DFT results

Hf3FeRu4 in P4/mmm
functional: r2SCAN meta-GGA
DOS at the Fermi level: 0.25 per eV per atom

Au14InAl in Amm2
functional: r2SCAN meta-GGA
DOS at the Fermi level: 0.29 per eV per atom

MgTi2Ir3 in P4/mmm
functional: r2SCAN meta-GGA
DOS at the Fermi level: 0.51 per eV per atom

La2Co15Cu2 in R-3m
functional: r2SCAN meta-GGA
DOS at the Fermi level: 0.73 per eV per atom